| Compound | Symmetry | System | Method | Remark | Result |
|---|---|---|---|---|---|
| Ba3Sr3Ca | P63/m | (0001) surface, 13.7 Å film | PET-OMat-S (machine-learned potential) | - | surface energy 0.23 J/m2 |
| InLa$_5$Te$_4$ | I4/m | S$_{\mathrm{Te}}$ defect, 1 in 16 | DFT (LDA) | - | density of states within about 0.4 eV of the Fermi level 0.478 states/eV per atom |
| AlGa$_7$AsSb$_7$ | R3m | neutral Al$_{\mathrm{Ga}}$ defect (site 2 of 7), 48-atom cell, from the pure elements | DFT (LDA) | doubtful: it includes the strain energy of another functional's geometry | defect formation energy -0.08 eV |
| Sn2Se3 | R-3c | (0001) surface, 9.7 Å film | DFT-r2SCAN | - | density of states within about 0.2 eV of the Fermi level 0.642 states/eV per atom |